* an O vacancy near the interface of orthorhombic HfO2(100) on amorphous Al2O3, 1.3 Å into the amorphous Al2O3 from interface 1, at a site bonded to 3 Al: HSE06 (remark: one site in one model; a metastable level; this method missed its lab check; includes rebonding) vertical +1→0 CTL above the VBM of o-HfO<sub>2</sub> 5.09 eV, E(q = 0, geometry of q = +1) − E(q = 0, relaxed geometry) 1.77 eV, vertical 0→+1 CTL above the VBM of o-HfO<sub>2</sub> 1.35 eV, E(q = +1, geometry of q = 0) − E(q = +1, relaxed geometry) 1.97 eV, configuration coordinate displacement ΔQ for the +1/0 transition 6.5 amu^½ Å